We ran r²SCAN on Se migration by the vacancy mechanism in 4H-SiC [P63mc] (path: the lowest for long-range travel within one plane, on Si's site, paired with a vacancy of Si, charge +1) (remark: a rival form or path lies close; the supercell may bias an open shell's anisotropy; not checked against measurements) and found that its lowest principal value of the migration dipole tensor, P_saddle − ⟨P_ground⟩ with the ground state averaged over its orientations (positive when it dilates the lattice) is 7.2 eV, its ΔP2 (ΔP1 ≤ ΔP2 ≤ ΔP3), principal values of the saddle-point elastic dipole minus the orientation-averaged ground-state dipole, positive = expansive is 10.0 eV and its largest eigenvalue of ΔPij = Pij(saddle) − ⟨Pij(ground state)⟩ averaged over orientations (positive for lattice expansion) is 25.9 eV. When N migration by the interstitial mechanism in MgO [Fm-3m] (path: the lowest for long-range travel, charge -1) is calculated with r²SCAN (remark: a rival form or path lies close; not checked against measurements), the lowest principal value of the migration dipole tensor, P_saddle − ⟨P_ground⟩ with the ground state averaged over its orientations (positive when it dilates the lattice) is -7.5 eV, the ΔP2 (ΔP1 ≤ ΔP2 ≤ ΔP3), principal values of the saddle-point elastic dipole minus the orientation-averaged ground-state dipole, positive = expansive is 1.2 eV and the largest eigenvalue of ΔPij = Pij(saddle) − ⟨Pij(ground state)⟩ averaged over orientations (positive for lattice expansion) is 10.8 eV. When nickel hopping between interstitial positions in cubic diamond (C) (path: the lowest for long-range travel, charge 0) is calculated with PBEsol (remark: the same calculation in r2SCAN missed its lab check), the lowest principal value of the migration dipole tensor, P_saddle − ⟨P_ground⟩ with the ground state averaged over its orientations (positive when it dilates the lattice) is -17.6 eV, the ΔP2 (ΔP1 ≤ ΔP2 ≤ ΔP3), principal values of the saddle-point elastic dipole minus the orientation-averaged ground-state dipole, positive = expansive is -7.4 eV and the largest eigenvalue of ΔPij = Pij(saddle) − ⟨Pij(ground state)⟩ averaged over orientations (positive for lattice expansion) is 13.2 eV. We ran PBEsol on hafnium hopping between interstitial positions in AlN (path: the lowest for long-range travel within one plane, charge +2) (remark: a rival form or path lies close; not checked against measurements) and found that its lowest principal value of the migration dipole tensor, P_saddle − ⟨P_ground⟩ with the ground state averaged over its orientations (positive when it dilates the lattice) is -7.6 eV, its ΔP2 (ΔP1 ≤ ΔP2 ≤ ΔP3), principal values of the saddle-point elastic dipole minus the orientation-averaged ground-state dipole, positive = expansive is 0.6 eV and its largest eigenvalue of ΔPij = Pij(saddle) − ⟨Pij(ground state)⟩ averaged over orientations (positive for lattice expansion) is 7.1 eV. We ran RPBE on P migration by the vacancy mechanism in rock-salt TiN [Fm-3m] (path: the lowest for long-range travel, on N's site, paired with a vacancy of N) (remark: a rival form or path lies close; not checked against measurements) and found that its lowest principal value of the migration dipole tensor, P_saddle − ⟨P_ground⟩ with the ground state averaged over its orientations (positive when it dilates the lattice) is 5.4 eV, its ΔP2 (ΔP1 ≤ ΔP2 ≤ ΔP3), principal values of the saddle-point elastic dipole minus the orientation-averaged ground-state dipole, positive = expansive is 8.3 eV and its largest eigenvalue of ΔPij = Pij(saddle) − ⟨Pij(ground state)⟩ averaged over orientations (positive for lattice expansion) is 20.9 eV. When diffusion of ruthenium-site indium via ruthenium vacancies in Ru (path: the lowest for long-range travel) is calculated with PBEsol (remark: a rival form or path lies close; this method missed its lab check), the lowest principal value of the migration dipole tensor, P_saddle − ⟨P_ground⟩ with the ground state averaged over its orientations (positive when it dilates the lattice) is -0.1 eV, the ΔP2 (ΔP1 ≤ ΔP2 ≤ ΔP3), principal values of the saddle-point elastic dipole minus the orientation-averaged ground-state dipole, positive = expansive is 1.5 eV and the largest eigenvalue of ΔPij = Pij(saddle) − ⟨Pij(ground state)⟩ averaged over orientations (positive for lattice expansion) is 15.4 eV. We ran HSE06 on tin hopping between interstitial positions in sinoite (Si2N2O) (path: the lowest for long-range travel along one line, charge +2) (remark: not checked against measurements) and found that its lowest principal value of the migration dipole tensor, P_saddle − ⟨P_ground⟩ with the ground state averaged over its orientations (positive when it dilates the lattice) is -5.1 eV, its ΔP2 (ΔP1 ≤ ΔP2 ≤ ΔP3), principal values of the saddle-point elastic dipole minus the orientation-averaged ground-state dipole, positive = expansive is -1.0 eV and its largest eigenvalue of ΔPij = Pij(saddle) − ⟨Pij(ground state)⟩ averaged over orientations (positive for lattice expansion) is 9.7 eV. When diffusion of hafnium-site titanium via hafnium vacancies in monoclinic HfO2 [P2_1/c] (path: the lowest for long-range travel along one line, charge -4) is calculated with HSE06 (remark: a rival form or path lies close; not checked against measurements), the lowest principal value of the migration dipole tensor, P_saddle − ⟨P_ground⟩ with the ground state averaged over its orientations (positive when it dilates the lattice) is -3.1 eV, the ΔP2 (ΔP1 ≤ ΔP2 ≤ ΔP3), principal values of the saddle-point elastic dipole minus the orientation-averaged ground-state dipole, positive = expansive is 7.9 eV and the largest eigenvalue of ΔPij = Pij(saddle) − ⟨Pij(ground state)⟩ averaged over orientations (positive for lattice expansion) is 12.4 eV. We ran r²SCAN on oxygen hopping between interstitial positions in alpha-Ti [P6_3/mmc] (path: the lowest for long-range travel) (remark: the same calculation in PBEsol missed its lab check) and found that its lowest principal value of the migration dipole tensor, P_saddle − ⟨P_ground⟩ with the ground state averaged over its orientations (positive when it dilates the lattice) is 2.1 eV, its ΔP2 (ΔP1 ≤ ΔP2 ≤ ΔP3), principal values of the saddle-point elastic dipole minus the orientation-averaged ground-state dipole, positive = expansive is 4.2 eV and its largest eigenvalue of ΔPij = Pij(saddle) − ⟨Pij(ground state)⟩ averaged over orientations (positive for lattice expansion) is 5.2 eV. When W migration by the interstitial mechanism in wurtzite GaN [P63mc] (path: the lowest for long-range travel within one plane, charge +2) is calculated with r²SCAN (remark: a rival form or path lies close; the supercell may bias an open shell's anisotropy; not checked against measurements), the lowest principal value of the migration dipole tensor, P_saddle − ⟨P_ground⟩ with the ground state averaged over its orientations (positive when it dilates the lattice) is -10.1 eV, the ΔP2 (ΔP1 ≤ ΔP2 ≤ ΔP3), principal values of the saddle-point elastic dipole minus the orientation-averaged ground-state dipole, positive = expansive is 3.3 eV and the largest eigenvalue of ΔPij = Pij(saddle) − ⟨Pij(ground state)⟩ averaged over orientations (positive for lattice expansion) is 8.7 eV. We ran r²SCAN on magnesium hopping between interstitial positions in HfSiO4 [I4_1/amd] (path: the lowest for long-range travel along one line, charge +2) (remark: not checked against measurements) and found that its lowest principal value of the migration dipole tensor, P_saddle − ⟨P_ground⟩ with the ground state averaged over its orientations (positive when it dilates the lattice) is -0.9 eV, its ΔP2 (ΔP1 ≤ ΔP2 ≤ ΔP3), principal values of the saddle-point elastic dipole minus the orientation-averaged ground-state dipole, positive = expansive is 2.5 eV and its largest eigenvalue of ΔPij = Pij(saddle) − ⟨Pij(ground state)⟩ averaged over orientations (positive for lattice expansion) is 3.5 eV. When aluminum hopping between interstitial positions in InP (path: the lowest for long-range travel, charge +3) is calculated with PBEsol (remark: the same calculation in r2SCAN missed its lab check), the lowest principal value of the migration dipole tensor, P_saddle − ⟨P_ground⟩ with the ground state averaged over its orientations (positive when it dilates the lattice) is -5.2 eV, the ΔP2 (ΔP1 ≤ ΔP2 ≤ ΔP3), principal values of the saddle-point elastic dipole minus the orientation-averaged ground-state dipole, positive = expansive is -3.4 eV and the largest eigenvalue of ΔPij = Pij(saddle) − ⟨Pij(ground state)⟩ averaged over orientations (positive for lattice expansion) is -0.8 eV. When O migration by the vacancy mechanism in β-Si3N4 [P63/m] (path: the lowest for long-range travel along one line, on N's site, paired with a vacancy of N, charge +2) is calculated with HSE06 (remark: a rival form or path lies close; the pair may not be bound; not checked against measurements), the lowest principal value of the migration dipole tensor, P_saddle − ⟨P_ground⟩ with the ground state averaged over its orientations (positive when it dilates the lattice) is -7.8 eV, the ΔP2 (ΔP1 ≤ ΔP2 ≤ ΔP3), principal values of the saddle-point elastic dipole minus the orientation-averaged ground-state dipole, positive = expansive is 3.3 eV and the largest eigenvalue of ΔPij = Pij(saddle) − ⟨Pij(ground state)⟩ averaged over orientations (positive for lattice expansion) is 18.5 eV. We ran PBEsol on nitrogen hopping between interstitial positions in GaP (path: the lowest for long-range travel, charge -1) (remark: not checked against measurements) and found that its lowest principal value of the migration dipole tensor, P_saddle − ⟨P_ground⟩ with the ground state averaged over its orientations (positive when it dilates the lattice) is -4.1 eV, its ΔP2 (ΔP1 ≤ ΔP2 ≤ ΔP3), principal values of the saddle-point elastic dipole minus the orientation-averaged ground-state dipole, positive = expansive is 2.9 eV and its largest eigenvalue of ΔPij = Pij(saddle) − ⟨Pij(ground state)⟩ averaged over orientations (positive for lattice expansion) is 3.5 eV. When tungsten hopping between interstitial positions in monoclinic ZrO2 (path: the lowest for long-range travel along one line, charge +2) is calculated with HSE06 (remark: a rival form or path lies close; not checked against measurements), the lowest principal value of the migration dipole tensor, P_saddle − ⟨P_ground⟩ with the ground state averaged over its orientations (positive when it dilates the lattice) is 0.6 eV, the ΔP2 (ΔP1 ≤ ΔP2 ≤ ΔP3), principal values of the saddle-point elastic dipole minus the orientation-averaged ground-state dipole, positive = expansive is 10.2 eV and the largest eigenvalue of ΔPij = Pij(saddle) − ⟨Pij(ground state)⟩ averaged over orientations (positive for lattice expansion) is 16.9 eV. When helium hopping between interstitial positions in zincblende Si0.5Ge0.5 [F-43m] (an ordered alloy, path: the lowest for long-range travel, charge 0) is calculated with r²SCAN (remark: a rival form or path lies close; not checked against measurements), the lowest principal value of the migration dipole tensor, P_saddle − ⟨P_ground⟩ with the ground state averaged over its orientations (positive when it dilates the lattice) is -2.5 eV, the ΔP2 (ΔP1 ≤ ΔP2 ≤ ΔP3), principal values of the saddle-point elastic dipole minus the orientation-averaged ground-state dipole, positive = expansive is 3.2 eV and the largest eigenvalue of ΔPij = Pij(saddle) − ⟨Pij(ground state)⟩ averaged over orientations (positive for lattice expansion) is 3.2 eV. We ran DD-r2SCAN on Br migration by the interstitial mechanism in diamond-cubic Ge [Fd-3m] (path: the lowest for long-range travel, charge +1) (remark: the same calculation in r2SCAN missed its lab check) and found that its lowest principal value of the migration dipole tensor, P_saddle − ⟨P_ground⟩ with the ground state averaged over its orientations (positive when it dilates the lattice) is -3.4 eV, its ΔP2 (ΔP1 ≤ ΔP2 ≤ ΔP3), principal values of the saddle-point elastic dipole minus the orientation-averaged ground-state dipole, positive = expansive is 0.5 eV and its largest eigenvalue of ΔPij = Pij(saddle) − ⟨Pij(ground state)⟩ averaged over orientations (positive for lattice expansion) is 9.2 eV. When sodium hopping between interstitial positions in cassiterite (SnO2) (path: the lowest for long-range travel along one line, charge +1) is calculated with r²SCAN (remark: not checked against measurements), the lowest principal value of the migration dipole tensor, P_saddle − ⟨P_ground⟩ with the ground state averaged over its orientations (positive when it dilates the lattice) is 0.3 eV, the ΔP2 (ΔP1 ≤ ΔP2 ≤ ΔP3), principal values of the saddle-point elastic dipole minus the orientation-averaged ground-state dipole, positive = expansive is 1.6 eV and the largest eigenvalue of ΔPij = Pij(saddle) − ⟨Pij(ground state)⟩ averaged over orientations (positive for lattice expansion) is 1.6 eV. We ran RPBE on diffusion of tungsten-site aluminum via tungsten vacancies in W (path: the lowest for long-range travel) (remark: the same calculation in PBEsol missed its lab check) and found that its lowest principal value of the migration dipole tensor, P_saddle − ⟨P_ground⟩ with the ground state averaged over its orientations (positive when it dilates the lattice) is -3.5 eV, its ΔP2 (ΔP1 ≤ ΔP2 ≤ ΔP3), principal values of the saddle-point elastic dipole minus the orientation-averaged ground-state dipole, positive = expansive is 3.4 eV and its largest eigenvalue of ΔPij = Pij(saddle) − ⟨Pij(ground state)⟩ averaged over orientations (positive for lattice expansion) is 5.5 eV. When iron hopping between interstitial positions in bixbyite In2O3 (path: the lowest for long-range travel, charge +2) is calculated with PBEsol (remark: a rival form or path lies close; the supercell may bias an open shell's anisotropy; not checked against measurements), the lowest principal value of the migration dipole tensor, P_saddle − ⟨P_ground⟩ with the ground state averaged over its orientations (positive when it dilates the lattice) is 2.1 eV, the ΔP2 (ΔP1 ≤ ΔP2 ≤ ΔP3), principal values of the saddle-point elastic dipole minus the orientation-averaged ground-state dipole, positive = expansive is 4.4 eV and the largest eigenvalue of ΔPij = Pij(saddle) − ⟨Pij(ground state)⟩ averaged over orientations (positive for lattice expansion) is 7.1 eV. We ran PBEsol on diffusion of aluminum-site germanium via aluminum vacancies in alpha-Al2O3 (path: the lowest for long-range travel within one plane, charge -2) (remark: a rival form or path lies close; not checked against measurements) and found that its lowest principal value of the migration dipole tensor, P_saddle − ⟨P_ground⟩ with the ground state averaged over its orientations (positive when it dilates the lattice) is -10.1 eV, its ΔP2 (ΔP1 ≤ ΔP2 ≤ ΔP3), principal values of the saddle-point elastic dipole minus the orientation-averaged ground-state dipole, positive = expansive is -0.5 eV and its largest eigenvalue of ΔPij = Pij(saddle) − ⟨Pij(ground state)⟩ averaged over orientations (positive for lattice expansion) is 18.8 eV. When diffusion of gold-site cobalt via gold vacancies in Au (path: the lowest for long-range travel) is calculated with PBEsol (remark: a rival form or path lies close; this method missed its lab check), the lowest principal value of the migration dipole tensor, P_saddle − ⟨P_ground⟩ with the ground state averaged over its orientations (positive when it dilates the lattice) is 1.9 eV, the ΔP2 (ΔP1 ≤ ΔP2 ≤ ΔP3), principal values of the saddle-point elastic dipole minus the orientation-averaged ground-state dipole, positive = expansive is 3.3 eV and the largest eigenvalue of ΔPij = Pij(saddle) − ⟨Pij(ground state)⟩ averaged over orientations (positive for lattice expansion) is 7.4 eV. We ran RPBE on hydrogen hopping between interstitial positions in Al (path: the lowest for long-range travel) (remark: a rival form or path lies close; the same calculation in PBEsol missed its lab check) and found that its lowest principal value of the migration dipole tensor, P_saddle − ⟨P_ground⟩ with the ground state averaged over its orientations (positive when it dilates the lattice) is -0.5 eV, its ΔP2 (ΔP1 ≤ ΔP2 ≤ ΔP3), principal values of the saddle-point elastic dipole minus the orientation-averaged ground-state dipole, positive = expansive is 0.4 eV and its largest eigenvalue of ΔPij = Pij(saddle) − ⟨Pij(ground state)⟩ averaged over orientations (positive for lattice expansion) is 0.4 eV. When Cr migration by the interstitial mechanism in HfZrO4 [Pc] (an ordered alloy, path: the lowest for long-range travel along one line, charge 0) is calculated with HSE06 (remark: a change of spin could lower the barrier; a rival form or path lies close; the supercell may bias an open shell's anisotropy; not checked against measurements), the lowest principal value of the migration dipole tensor, P_saddle − ⟨P_ground⟩ with the ground state averaged over its orientations (positive when it dilates the lattice) is -1.7 eV, the ΔP2 (ΔP1 ≤ ΔP2 ≤ ΔP3), principal values of the saddle-point elastic dipole minus the orientation-averaged ground-state dipole, positive = expansive is 7.4 eV and the largest eigenvalue of ΔPij = Pij(saddle) − ⟨Pij(ground state)⟩ averaged over orientations (positive for lattice expansion) is 22.9 eV. We ran PBEsol on Sn migration by the vacancy mechanism in β-Ga2O3 [C2/m] (path: the lowest for long-range travel along one line, on Ga's site, paired with a vacancy of Ga, charge -2) (remark: depends on the cell's size; not checked against measurements) and found that its lowest principal value of the migration dipole tensor, P_saddle − ⟨P_ground⟩ with the ground state averaged over its orientations (positive when it dilates the lattice) is -6.9 eV, its ΔP2 (ΔP1 ≤ ΔP2 ≤ ΔP3), principal values of the saddle-point elastic dipole minus the orientation-averaged ground-state dipole, positive = expansive is 2.2 eV and its largest eigenvalue of ΔPij = Pij(saddle) − ⟨Pij(ground state)⟩ averaged over orientations (positive for lattice expansion) is 13.4 eV. When carbon hopping between interstitial positions in Ir (path: the lowest for long-range travel) is calculated with RPBE (remark: the same calculation in PBEsol missed its lab check), the lowest principal value of the migration dipole tensor, P_saddle − ⟨P_ground⟩ with the ground state averaged over its orientations (positive when it dilates the lattice) is -6.4 eV, the ΔP2 (ΔP1 ≤ ΔP2 ≤ ΔP3), principal values of the saddle-point elastic dipole minus the orientation-averaged ground-state dipole, positive = expansive is 12.2 eV and the largest eigenvalue of ΔPij = Pij(saddle) − ⟨Pij(ground state)⟩ averaged over orientations (positive for lattice expansion) is 12.2 eV. We ran PBEsol on hydrogen hopping between interstitial positions in hexagonal La2O3 [P-3m1] (path: the lowest for long-range travel within one plane, charge +1) (remark: a rival form or path lies close; not checked against measurements) and found that its lowest principal value of the migration dipole tensor, P_saddle − ⟨P_ground⟩ with the ground state averaged over its orientations (positive when it dilates the lattice) is -7.1 eV, its ΔP2 (ΔP1 ≤ ΔP2 ≤ ΔP3), principal values of the saddle-point elastic dipole minus the orientation-averaged ground-state dipole, positive = expansive is -3.9 eV and its largest eigenvalue of ΔPij = Pij(saddle) − ⟨Pij(ground state)⟩ averaged over orientations (positive for lattice expansion) is 3.8 eV. When Au migration by the vacancy mechanism in C54 TiSi2 [Fddd] (path: the lowest for long-range travel along one line, on Ti's site, paired with a vacancy of Ti) is calculated with RPBE (remark: a rival form or path lies close; not checked against measurements), the lowest principal value of the migration dipole tensor, P_saddle − ⟨P_ground⟩ with the ground state averaged over its orientations (positive when it dilates the lattice) is 0.3 eV, the ΔP2 (ΔP1 ≤ ΔP2 ≤ ΔP3), principal values of the saddle-point elastic dipole minus the orientation-averaged ground-state dipole, positive = expansive is 6.4 eV and the largest eigenvalue of ΔPij = Pij(saddle) − ⟨Pij(ground state)⟩ averaged over orientations (positive for lattice expansion) is 16.9 eV. When Ca migration by the interstitial mechanism in alpha-quartz SiO2 [P3221] (path: the lowest for long-range travel along one line, charge +2) is calculated with PBEsol (remark: not checked against measurements), the lowest principal value of the migration dipole tensor, P_saddle − ⟨P_ground⟩ with the ground state averaged over its orientations (positive when it dilates the lattice) is -2.8 eV, the ΔP2 (ΔP1 ≤ ΔP2 ≤ ΔP3), principal values of the saddle-point elastic dipole minus the orientation-averaged ground-state dipole, positive = expansive is -0.6 eV and the largest eigenvalue of ΔPij = Pij(saddle) − ⟨Pij(ground state)⟩ averaged over orientations (positive for lattice expansion) is 4.0 eV. When vanadium hopping between interstitial positions in Si (path: the lowest for long-range travel, charge +2) is calculated with r²SCAN (remark: this method missed its lab check), the lowest principal value of the migration dipole tensor, P_saddle − ⟨P_ground⟩ with the ground state averaged over its orientations (positive when it dilates the lattice) is 1.8 eV, the ΔP2 (ΔP1 ≤ ΔP2 ≤ ΔP3), principal values of the saddle-point elastic dipole minus the orientation-averaged ground-state dipole, positive = expansive is 6.1 eV and the largest eigenvalue of ΔPij = Pij(saddle) − ⟨Pij(ground state)⟩ averaged over orientations (positive for lattice expansion) is 6.5 eV. We ran r²SCAN on fluorine hopping between interstitial positions in ZrSiO4 [I4_1/amd] (path: the lowest for long-range travel along one line, charge -1) (remark: a rival form or path lies close; not checked against measurements) and found that its lowest principal value of the migration dipole tensor, P_saddle − ⟨P_ground⟩ with the ground state averaged over its orientations (positive when it dilates the lattice) is -4.2 eV, its ΔP2 (ΔP1 ≤ ΔP2 ≤ ΔP3), principal values of the saddle-point elastic dipole minus the orientation-averaged ground-state dipole, positive = expansive is 0.8 eV and its largest eigenvalue of ΔPij = Pij(saddle) − ⟨Pij(ground state)⟩ averaged over orientations (positive for lattice expansion) is 3.9 eV. We ran r²SCAN on silver hopping between interstitial positions in ZnGaInO4 [P2/m] (with its cations ordered, path: the lowest for long-range travel along one line, charge +1) (remark: a rival form or path lies close; not checked against measurements) and found that its lowest principal value of the migration dipole tensor, P_saddle − ⟨P_ground⟩ with the ground state averaged over its orientations (positive when it dilates the lattice) is -9.7 eV, its ΔP2 (ΔP1 ≤ ΔP2 ≤ ΔP3), principal values of the saddle-point elastic dipole minus the orientation-averaged ground-state dipole, positive = expansive is -3.6 eV and its largest eigenvalue of ΔPij = Pij(saddle) − ⟨Pij(ground state)⟩ averaged over orientations (positive for lattice expansion) is 3.9 eV.